Computed values

compound & space group & system & method & workfunction [eV] \\
\hline
Co3PdNi & Cmcm & (010) face, 11.2 Å slab & r²SCAN & 4.41 \\